Calculated properties

When Mg$_{2}$CdTeSe$_{2}$ in #36 is calculated with r2SCAN+rVV10, the total magnetic moment per atom is 0.00 Bohr magnetons per atom.

When B1 YAs is calculated with isotropic Eliashberg theory in r2SCAN, the T$_{c}$ (iso. Eliashberg, r2SCAN, incl. any SOC correction) is 0.0 K.

When NaAuGe in #62 is calculated with r2SCAN meta-GGA, the total magnetic moment per atom is 0.00 Bohr magnetons per atom.

When ScFe2B2 in Cmmm is calculated with r2SCAN meta-GGA, the bulk modulus K is 161 GPa.

We ran HSE06 hybrid DFT on NiRhTeO6 in P42nm (remark: without scattering by spins) and found that its lattice thermal conductivity κ$_{a}$ at 300 K (Boltzmann transport, HSE06 hybrid functional) is 26.79 W/(m K), its κ$_{lat}$ along the b axis at 300 K from the phonon Boltzmann equation in HSE06 is 26.79 W/(m K), its phonon thermal conductivity along c at 300 K from Boltzmann transport calculations with the HSE06 hybrid functional is 37.51 W/(m K), its directionally averaged lattice thermal conductivity κ$_{L}$ of the isotopically pure crystal at 300 K from the HSE06 phonon BTE is 31.31 W/(m K) and its lattice thermal conductivity along the most conductive direction at 300 K from the Boltzmann transport equation with HSE06 is 37.51 W/(m K).

When the (111) surface of LaIr2Al2 in P4/nmm is calculated with r2SCAN meta-GGA, the vacuum work function is 3.60 eV.

We ran HSE06 hybrid DFT on Ag$_{3}$AsS$_{4}$ in #31 and found that its computed direct band gap is 1.73 eV.

When a (102)-oriented Zn$_{3}$MnS$_{4}$ surface in #121 is calculated with r2SCAN+rVV10, the surface energy per unit area is 0.70 J/m2.

When Sn$_{2}$O$_{3}$ in #148 is calculated with PBEsol, with the gap widened to HSE06's, the optical dielectric constant ε$_{∞}$ with the gap opened to match HSE06 is 4.4 and the static permittivity ε$_{s}$ (HSE06-corrected band gap) is 10.1.

We ran r2SCAN+U on Ca$_{5}$VO$_{6}$ in #12 and found that its largest atom-resolved magnetic moment is 2.30 μB, its magnetisation μ$_{0M}$ is 0.00 T and its energetic preference for ferromagnetism over the lowest-lying alternative ordering is -6 meV per magnetic atom.

We ran r2SCANh on Ag$_{2}$HgGeSe$_{4}$ in #82 and found that its computed E$_{gap}$ is 0.81 eV.

We ran r2SCAN+U on Ga$_{2}$VO$_{4}$ in #74 (remark: without scattering by electrons or spins) and found that its r2SCAN+U phonon thermal conductivity in the a direction at 300 K from Boltzmann transport theory is 22.84 W/(m K), its r2SCAN+U phonon thermal conductivity in the b direction at 300 K from the Boltzmann transport equation is 22.97 W/(m K), its lattice thermal conductivity along the c axis at 300 K (BTE, r2SCAN+U) is 25.62 W/(m K), its lattice thermal conductivity along the most conductive direction at 300 K (BTE, r2SCAN+U) is 25.62 W/(m K) and its average lattice thermal conductivity of the isotopically pure crystal at 300 K (BTE, r2SCAN+U) is 24.02 W/(m K).

When the (001) surface of La5Sb4S in I4/m is calculated with r2SCAN+rVV10, the vacuum work function is 3.40 eV.

When Al$_{2}$SbP in #122 (gap: own, wavelength: 589, thickness: 500) is calculated with r2SCAN meta-GGA, the computed blueshift of the optical absorption onset from the electronic band gap is 1.03 eV, the computed E$_{P}$ at the smallest direct gap is 0.00 eV, the index of refraction n for 589 nm light is 3.23 and the Δn at 589 nm is 0.020.

When ZnAuF$_{5}$ in #2 is calculated with r2SCAN with the gap of HSE06, with independent particles, the imaginary part of the film's refractive index at 193 nm is 0.21 and the real part of the film's complex refractive index at 193 nm is 1.88.

When Na$_{4}$Cu$_{3}$FeO$_{8}$ in #166 is calculated with r2SCAN meta-GGA, the total magnetic moment per atom is 0.00 Bohr magnetons per atom.